Calculations on the complex-formation step [Fe(CN)2(H2O)4]⁺ + CN⁻ → [Fe(CN)3(H2O)3] + H2O in aqueous medium (ligand, in any protonation state: cyanide) with r2SCAN-D4/SMD//B3LYP-D4 with no outer waters (remark: the same calculation in ωB97M-V/SMD missed its lab check; the method's mean absolute error on like measurements is 10.1 log units) yield a log10 K_assoc at T = 25 °C of 20.5. With PBE0-D3(BJ)/SMD//B3LYP-D4 with 12 explicit outer waters, we obtain for the aqueous equilibrium [Ce(H2O)9]⁴⁺ + Br⁻ ⇌ [CeBr(H2O)8]³⁺ + H2O (remark: the same calculation in ωB97M-V/SMD missed its lab check; the method's mean absolute error on like measurements is 3.3 log units) a log10 K_assoc at T = 25 °C of -2.7. Calculations on C6H5N3 binding to [Zn(C6H5N3)(H2O)5]²⁺ in water (giving [Zn(C6H5N3)2(H2O)4]²⁺ + H2O) (ligand, in any protonation state: benzotriazole) with ωB97M-V/SMD//B3LYP-D4 with 12 explicit outer waters (remark: this method missed its lab check; the method's mean absolute error on like measurements is 2.5 log units; a structure keeps a stray imaginary mode) yield a log10 K_assoc at T = 25 °C of 3.9 and a standard molar Gibbs energy of reaction at 25 °C of -22.2 kJ/mol. Calculations on the aqueous reaction [Ce(H2O)8]3+ + C2H4O7P24- ⇄ [Ce(C2H4O7P2)(H2O)4]- + 4 H2O (ligand, in any protonation state: 1-hydroxyethane-1,1-diphosphonate) with LC-ωPBE-D3(BJ)/SMD//B3LYP-D4 with no outer waters (remark: the same calculation in ωB97M-V/SMD missed its lab check; the method's mean absolute error on like measurements is 10.4 log units) yield a log10 K_assoc at T = 25 °C of 34.1. With PBE0-D3(BJ)/SMD//B3LYP-D4 with 12 explicit outer waters, we obtain for the reaction [Rh(H2O)6]³⁺ + C3H4N2 ⇌ [Rh(C3H4N2)(H2O)5]³⁺ + H2O in aqueous solution (ligand, in any protonation state: pyrazole) (remark: the same calculation in ωB97M-V/SMD missed its lab check; the method's mean absolute error on like measurements is 3.3 log units) a log10 K_assoc at T = 25 °C of 11.3. With r2SCAN-D4/SMD//B3LYP-D4 with 12 explicit outer waters, we obtain for the reaction [Mg(H2O)6]²⁺ + C10H12N2O8⁴⁻ = [Mg(C10H12N2O8)(H2O)]²⁻ + 5 H2O in water (ligand, in any protonation state: ethylenediaminetetraacetate) (remark: the same calculation in ωB97M-V/SMD missed its lab check; the method's mean absolute error on like measurements is 2.9 log units) a log10 K_assoc at T = 25 °C of 26.5. Calculations on the formation of [Ir(C3H4N2)(OH)(H2O)4]²⁺ from [Ir(H2O)6]³⁺ and C3H3N2⁻ in aqueous solution with release of H2O (ligand, in any protonation state: imidazole) with ωB97M-V/SMD//B3LYP-D4 with no outer waters (remark: this method missed its lab check; the method's mean absolute error on like measurements is 9.3 log units) yield a log10 K_assoc at T = 25 °C of 34.3 and a standard molar Gibbs energy of reaction at 25 °C of -195.9 kJ/mol. With PBE0-D3(BJ)/SMD//B3LYP-D4 with no outer waters, we obtain for C6H5N3 binding to [Co(C6H5N3)(H2O)5]²⁺ in water (giving [Co(C6H5N3)2(H2O)4]²⁺ + H2O) (ligand, in any protonation state: benzotriazole) (remark: the same calculation in ωB97M-V/SMD missed its lab check; the method's mean absolute error on like measurements is 10.0 log units) a log10 K_assoc at T = 25 °C of 1.8. With PBE0-D3(BJ)/SMD//B3LYP-D4 with no outer waters, we obtain for the reaction [Sn(H2O)5]²⁺ + C10H12N2O8⁴⁻ = [Sn(C10H12N2O8)]²⁻ + 5 H2O in water (ligand, in any protonation state: ethylenediaminetetraacetate) (remark: the same calculation in ωB97M-V/SMD missed its lab check; the method's mean absolute error on like measurements is 10.0 log units) a log10 K_assoc at T = 25 °C of 46.8. Calculations on the reaction [Ca(H2O)9]²⁺ + SO4²⁻ ⇌ [Ca(SO4)(H2O)7] + 2 H2O in aqueous solution (ligand, in any protonation state: sulfate) with LC-ωPBE-D3(BJ)/SMD//B3LYP-D4 with no outer waters (remark: the same calculation in ωB97M-V/SMD missed its lab check; the method's mean absolute error on like measurements is 10.4 log units) yield a log10 K_assoc at T = 25 °C of 10.4. With PBE0-D3(BJ)/SMD//B3LYP-D4 with 12 explicit outer waters, we obtain for C2H3N3 binding to [Pd(C2H3N3)(H2O)3]²⁺ in water (giving [Pd(C2H3N3)2(H2O)2]²⁺ + H2O) (ligand, in any protonation state: 1,2,4-triazole) (remark: the same calculation in ωB97M-V/SMD missed its lab check; the method's mean absolute error on like measurements is 3.3 log units) a log10 K_assoc at T = 25 °C of 9.2. With r2SCAN-D4/SMD//B3LYP-D4 with 12 explicit outer waters, we obtain for the complex-formation step [Sn(NO3)(H2O)3]⁺ + NO3⁻ → [Sn(NO3)2(H2O)2] + H2O in aqueous medium (ligand, in any protonation state: nitrate) (remark: the same calculation in ωB97M-V/SMD missed its lab check; the method's mean absolute error on like measurements is 2.9 log units) a log10 K_assoc at T = 25 °C of -4.2. Calculations on the reaction [Hg(C2H8N2)(H2O)3]²⁺ + C2H8N2 ⇌ [Hg(C2H8N2)2]²⁺ + 3 H2O in aqueous solution (ligand, in any protonation state: ethylenediamine) with ωB97M-V/SMD//B3LYP-D4 with no outer waters (remark: this method missed its lab check; the method's mean absolute error on like measurements is 9.3 log units) yield a log10 K_assoc at T = 25 °C of 17.2 and a standard molar Gibbs energy of reaction at 25 °C of -98.4 kJ/mol. Calculations on the aqueous equilibrium [Co(H2O)6]²⁺ + C6H12NO4⁻ ⇌ [Co(C6H12NO4)(H2O)2]⁺ + 4 H2O (ligand, in any protonation state: bicinate) with PBE0-D3(BJ)/SMD//B3LYP-D4 with no outer waters (remark: the same calculation in ωB97M-V/SMD missed its lab check; the method's mean absolute error on like measurements is 10.0 log units) yield a log10 K_assoc at T = 25 °C of 17.3. Calculations on the aqueous equilibrium [Ir(H2O)6]³⁺ + C3H2O4²⁻ ⇌ [Ir(C3H2O4)(H2O)4]⁺ + 2 H2O (ligand, in any protonation state: malonate) with DLPNO-CCSD(T)/CBS//B3LYP-D4 plus ωB97M-V/SMD solvation with no outer waters (remark: the same calculation in ωB97M-V/SMD missed its lab check; the method's mean absolute error on like measurements is 9.5 log units) yield a log10 K_assoc at T = 25 °C of 30.9. Calculations on the ligand substitution reaction of [Ba(H2O)9]²⁺ with C6H5O7³⁻ that produces [Ba(C6H5O7)(H2O)5]⁻ and 4 H2O in aqueous medium (ligand, in any protonation state: citrate) with LC-ωPBE-D3(BJ)/SMD//B3LYP-D4 with no outer waters (remark: the same calculation in ωB97M-V/SMD missed its lab check; the method's mean absolute error on like measurements is 10.4 log units) yield a log10 K_assoc at T = 25 °C of 13.3. With LC-ωPBE-D3(BJ)/SMD//B3LYP-D4 with no outer waters, we obtain for NH2OH binding to [VO(H2O)5]²⁺ in water (giving [VO(NH2OH)(H2O)4]²⁺ + H2O) (ligand, in any protonation state: hydroxylamine) (remark: the same calculation in ωB97M-V/SMD missed its lab check; the method's mean absolute error on like measurements is 10.4 log units) a log10 K_assoc at T = 25 °C of 6.0. Calculations on aqueous complex formation ([Y(H2PO4)(H2O)7]^2+ + H2PO4^- = [Y(H2PO4)2(H2O)6]^+ + H2O) (ligand, in any protonation state: phosphate) with ωB97M-V/SMD//B3LYP-D4 with 12 explicit outer waters (remark: this method missed its lab check; the method's mean absolute error on like measurements is 2.5 log units) yield a log10 K_assoc at T = 25 °C of 2.2 and a standard molar Gibbs energy of reaction at 25 °C of -12.6 kJ/mol. Calculations on the reaction [Mn(C2H7NO)(H2O)4]²⁺ + C2H7NO ⇌ [Mn(C2H7NO)2(H2O)2]²⁺ + 2 H2O in aqueous solution (ligand, in any protonation state: ethanolamine) with PBE0-D3(BJ)/SMD//B3LYP-D4 with 12 explicit outer waters (remark: the same calculation in ωB97M-V/SMD missed its lab check; the method's mean absolute error on like measurements is 3.3 log units; a structure keeps a stray imaginary mode) yield a log10 K_assoc at T = 25 °C of 3.5. With PBE0-D3(BJ)/SMD//B3LYP-D4 with no outer waters, we obtain for [Cr(C2H8N2)(H2O)4]3+ + C2H8N2 = [Cr(C2H8N2)2(H2O)2]3+ + 2 H2O (aqueous) (ligand, in any protonation state: ethylenediamine) (remark: the same calculation in ωB97M-V/SMD missed its lab check; the method's mean absolute error on like measurements is 10.0 log units) a log10 K_assoc at T = 25 °C of 17.5.